Simulation summary

Within r2SCAN+D3(BJ), VMo3Se6Te2 (P3m1, No. 156) is found to have a density of 6.837 g/cm³, a mean distance to the nearest neighbour of 2.551 Å, a lattice constant a of 3.367 Å, a lattice constant c of 26.41 Å and a mean distance from the V site to its 6 nearest neighbours of 2.573 Å.
MgBe3Ge4P8 (C2) (-1.5% biaxial strain in the (001) plane) was studied in GGA-PBEsol, where its hole mass (harmonic mean over directions) equals 0.310 m_e, its energy relative to the unstrained cell equals 4.858 meV/atom and its mean in-plane stress, positive in tension equals -2.774 GPa.
Au7Al3 (C2/m, No. 12) (same cell size and shape as Pd7Al3) was studied in r²SCAN, where its density of states within about 0.2 eV of the Fermi level equals 0.217 states/eV per atom.
Ca2Sc3Se6 (C2/m, No. 12) (same cell size and shape as Ca2Sc3S6) was studied in HISS, where its calculated band gap equals 0.00 eV.
Within r²SCAN, MoNi3 (Pmmn) is found to have a longest distance from Ni to its first shell of neighbours of 2.571 Å.
Cs2KYBr6 (Fm-3m, No. 225) was studied in GW (G0W0 from HSE06), where its calculated band gap equals 6.96 eV.
Within GGA-PBEsol, FePt4Zn (P4/mmm, No. 123) (under biaxial strain of -1.5% in the (001) plane) is found to have a density of states within about 0.2 eV of the Fermi level of 0.605 states/eV per atom, a spin polarisation near the Fermi level of -13.59 %, a largest spin moment on one atom of 2.901 μB, an orbital moment of the most magnetic element of 0.063 μB and a mean in-plane stress, positive in tension of -5.151 GPa.
CdGeIn2O5 (P3m1, No. 156) was studied in r2SCAN+rVV10, where its volume equals 13.2 Å³ per atom.
TiTaMo5 (Fmm2, No. 42) was studied in HSE, where its calculated band gap equals 0.00 eV.
CdC2N2S2 (C2/c, No. 15) was studied in GGA-PBEsol, where its volume equals 18.6 Å³ per atom.
Within LDA, Ba2RuFeO6 (Fm-3m, No. 225) is found to have a density of states within about 0.2 eV of the Fermi level of 0.865 states/eV per atom, a spin polarisation near the Fermi level of 45.12 % and a largest spin moment on one atom of 3.500 μB.
NiPt5Zn4 (P4/mmm) was studied in GGA-PBEsol, where its density of states within about 0.2 eV of the Fermi level equals 0.568 states/eV per atom, its spin polarisation near the Fermi level equals -43.29 %, its largest spin moment on one atom equals 0.688 μB, its magnetocrystalline anisotropy (positive for an easy axis) equals -0.053 meV/atom, its magnetocrystalline anisotropy per volume (positive for an easy axis) equals -0.622 MJ/m³ and its orbital moment of the most magnetic element equals 0.044 μB.